Simulation summary

cubic ZnCo4Nb [F-43m, No. 216]; r2SCAN meta-GGA; R at λ = 450 nm: 57 %; R at λ = 550 nm: 56 %; R at λ = 633 nm: 60 %; R at λ = 650 nm: 61 %
ZnNiHfO4 [Imma]; r²SCAN+U; mean atomic volume: 12 Å^3/atom
tetragonal ordered In4.5Ga0.5Bi [P4/mmm, No. 123]; r2SCAN meta-GGA; Drude plasma energy ħΩ_p: 6.64 eV; rms Fermi velocity ⟨v_F²⟩^(1/2): 10.3 ×10⁵ m/s; product of resistivity and mean free path: 12.4 ×10⁻¹⁶ Ω m²; ω_p,min: 6.43 eV; largest intraband plasma frequency: 7.05 eV; resistivity × MFP along the best axis: 11.8 ×10⁻¹⁶ Ω m²
monoclinic TlGeVTe3 [P2_1/m, No. 11]; r²SCAN+rVV10; PDOS(E_F) of tellurium 5p orbitals per eV per atom of Te: 0.049
hexagonal VNbCP [P-6m2, No. 187]; r2SCAN meta-GGA; magnitude of the V quadrupole coupling constant: 0.100 MHz; highest zero-field quadrupole resonance frequency of the V nuclei: 0.022 MHz; EFG V_zz (C): 0.46 ×10²¹ V/m²; asymmetry parameter η of the C EFG tensor: 0.00
VCoRuRh [Pmmm]; r2SCAN meta-GGA; EFG V_zz (Rh): -5.35 ×10²¹ V/m²; asymmetry parameter η of the Rh EFG tensor: 0.68
orthorhombic NpTlK2O5 [Immm, No. 71]; r2SCAN meta-GGA; hole effective mass along the b axis: 0.71 m₀; effective hole mass parallel to a: 1.4 m₀
α′-europium orthosilicate; r2SCAN meta-GGA; b-axis electron effective mass: 0.41 m₀; electron effective mass along c: 0.43 m₀; electron effective mass along the a axis: 0.59 m₀
NbBr3 [P-1]; r²SCAN+rVV10; minimum niobium–bromine bond distance d_min: 2.54 angstrom
Fe2TiO5 [C2/c]; r²SCAN+U; elastic constant C11: 291 GPa; elastic constant C12: 151 GPa; elastic constant C13: 152 GPa; elastic constant C22: 356 GPa; elastic constant C23: 137 GPa; elastic constant C33: 330 GPa
Ba2YAlSe5 [P-1]; r²SCAN+rVV10; energy above hull (E_hull): 0.0 meV atom⁻¹; cohesive energy: 4.94 eV/atom; calculated density: 4.97 g cm⁻³
orthorhombic Dy2SrO4 [Pnma, No. 62]; r2SCAN meta-GGA; mean Sr Bader volume: 16.3 Å³; mean Dy Bader volume: 13.5 Å³; mean O Bader volume: 14.7 Å³
monoclinic PaPbNa2Cl8 [P2/m, No. 10]; HSE06 hybrid DFT; calculated smallest direct gap: 3.39 eV
cubic Al5Se8 [F-43m, No. 216]; r2SCAN meta-GGA; real part of the dielectric function at 633 nm: 4.9; optical dielectric constant (imaginary part, 633 nm): 0.15
ScCu2Al2 [I4/mmm]; r2SCAN meta-GGA; wavelength of the dip in R(λ): 520 nm; minimum reflectance of the dip: 38 %
monoclinic KNiGa2(PO4)3·2H2O [C2/c, No. 15]; r²SCAN+U; VBM offset between the two spin channels: 0.14 eV; E_CBM(opposite spin) − E_CBM: 0.18 eV
tetragonal Bi2Sc2Sr2S [I4/mmm, No. 139]; r²SCAN+rVV10; Drude plasma energy ħΩ_p: 2.22 eV; rms Fermi velocity ⟨v_F²⟩^(1/2): 2.94 ×10⁵ m/s; product of resistivity and mean free path: 32.2 ×10⁻¹⁶ Ω m²; ω_p,min: 1.43 eV; largest intraband plasma frequency: 2.52 eV; resistivity × MFP along the best axis: 25.4 ×10⁻¹⁶ Ω m²
monoclinic Ga3Pt2Mg4 [C2/m, No. 12]; r2SCAN meta-GGA; calculated energy band gap: 0.0 eV
Si2HI [P21]; r2SCAN meta-GGA; non-SOC r2SCAN band gap: 1.37 eV
orthorhombic Ga3PdBa2 [Pmm2, No. 25]; r2SCAN meta-GGA; EFG V_zz (Pd): 9.76 ×10²¹ V/m²; asymmetry parameter η of the Pd EFG tensor: 0.29; magnitude of the Pd quadrupole coupling constant: 156 MHz; highest zero-field quadrupole resonance frequency of the Pd nuclei: 46.0 MHz
monoclinic PtNiTi2Ge2 [Pm, No. 6]; r2SCAN meta-GGA; mean atomic volume: 16 Å^3/atom
tetragonal aluminum monoxycarbide (Al2CO) [P-4m2, No. 115]; r2SCAN meta-GGA; Pugh's ratio B/G: 1.59; speed of sound (longitudinal): 9.93 km s⁻¹; shear sound velocity: 5.81 km s⁻¹; average sound velocity: 6.44 km s⁻¹; Debye temperature (Θ_D): 860 K; lower limit of lattice thermal conductivity: 2.4 W/mK
triclinic C24H42As2Cl2Pd [P-1, No. 2]; r²SCAN+rVV10; electron effective mass m_n* (density of states): 7.7 m₀; CB effective density of states at 300 K: 5.4e+20 cm^-3; energy separation to the next conduction band: 1.48 eV; density of states effective mass of holes: 13 m₀; effective valence band density of states (300 K): 1.2e+21 cm^-3; energy separation ΔE to the next valence band: 0.08 eV
tetragonal Sn3Rb4Cl10 [I4/mmm, No. 139]; HSE06 hybrid DFT; calculated energy band gap: 1.5 eV